formula; symmetry; case; measured; functional; remark; result
In8Te2Se5S; -; sheet, +1.5% uniaxial strain in its plane, at right angles to a shortest lattice vector; -; PBE+D3(BJ); -; me* 0.18 m_e
MoW₂TaSe₈; Pmm2; +2% biaxial strain parallel to (010); -; PBE+D3(BJ); -; cell volume per atom 20.8 Å³/atom
Co₃GdB₂; P6/mmm; [0001] axis strained uniaxially by -1.5%; unstrained Co3GdB2 (P6/mmm): saturation moment per atom = 1.08 μB; PBEsol; -; net spin moment 1.16 μB/atom
PtVTe₄; C2/m; -; -; PBE+D3(BJ); -; "lattice parameter along the a axis 13.05 Å; b-axis length 3.809 Å; c 6.865 Å; mass density 8.528 g/cm³; avg. NN distance rNN 2.694 Å; β (conventional cell) 120.3 deg"
AsAl₂BN₄; Cm; at 4 GPa; -; PBEsol; -; cell volume per atom 9.3 Å³/atom
Ti₂YKO₆; Cm; in the KLaTi₂O₆ lattice; -; PBE; -; "avg. NN distance rNN 2.017 Å; average distance from the Y site to its 12 nearest neighbors 2.710 Å"
Sc2AlN3; Immm; +1.5% biaxial strain in the (001) plane; -; PBEsol; -; cell volume per atom 10.6 Å³/atom
NiAs; Cmc2₁; -; NiAs (hexagonal, P63/mmc): formation enthalpy = -72 kJ/mol, or -0.373 eV/atom (298 K); PBEsol; doubtful: it includes the strain energy of another functional's geometry; formation enthalpy -0.31 eV per atom
Sr10As5ClBr4; R-3m; on the lattice of Ba10As5ClBr4; -; PBEsol; -; calculated lowest direct band-gap energy E_dir 1.206 eV
ordered CuIn₀.₅Al₀.₅O₂; P3̄m1; -; -; PBEsol; -; calculated bandgap energy 0.68 eV
Ga₂InSb₃As₂P₄; P1; -; -; HSE06; -; calculated bandgap energy 0.00 eV
Ga₂B₂N₃As; Pmm2; in the Al₂B₂N₃As lattice; -; rVV10; without LO-TO splitting; highest optical phonon frequency at Γ 1104 cm^-1
Ni₃Pt₂Co₃; P4̄m2; -; -; PW91; -; net spin moment 1.03 μB/atom
CaHfO2F2; R3m; -1.6% uniaxial strain along [11-20]; -; PET-OMAD-S (machine-learned potential); -; "strain energy per atom 1.480 meV per atom; applied uniaxial stress (σ > 0 for tension) -2.464 GPa"
WTaN₂; Pmm2; -; -; r2SCAN; -; "average DOS within approximately ±0.2 eV of the Fermi level 0.383 states/eV per atom; average band velocity magnitude at EF 5.147 10⁵ m/s"
Sn₃CGe₂; I4̄m2; -; -; PBE+D3(BJ)+SOC; -; calculated bandgap energy 0.00 eV
TiSiO₄; P6̄m2; [11̄00] axis strained uniaxially by +2%; -; rigid-ion Morse (force field); -; cell volume per atom 20.1 Å³/atom
MoTaS₂Se₂; P3m1; +3% biaxial strain parallel to (0001); -; PBE+D3(BJ); doubtful: the average over energy may be far from the value at the Fermi level itself, and can even change the other way; average DOS within approximately ±0.4 eV of the Fermi level 0.376 states/eV per atom
AlNiCu; I4mm; -; -; SCAN; doubtful: it includes the strain energy of another functional's geometry; formation enthalpy -0.43 eV per atom
CaPbTi2S6; P4/mmm; on the lattice of SrPbTi2S6; -; rSCAN; -; average DOS within approximately ±0.2 eV of the Fermi level 0.227 states/eV per atom
CuNiMn₂; R3m; -; -; PBEsol; -; "mass density 9.100 g/cm³; avg. NN distance rNN 2.404 Å; lattice parameter along the a axis 2.455 Å; c 24.35 Å; average distance from the Mn site to its 12 nearest neighbors 2.446 Å"
pyrite-type FeTe2; Pa-3; -; -; MACE-MPA-0 (machine-learned potential); without LO-TO splitting; highest optical phonon frequency at Γ 238 cm^-1
Al₃YSb₄; Pmm2; -; -; r2SCAN; -; "mass density 4.459 g/cm³; avg. NN distance rNN 2.724 Å; lattice parameter along the a axis 4.631 Å; b-axis length 6.087 Å; c 8.679 Å; average distance from the Y site to its 5 nearest neighbors 2.996 Å"
HfTa2TiO8; Cmmm; -; -; SevenNet-l3i5 (machine-learned potential); -; cell volume per atom 11.9 Å³/atom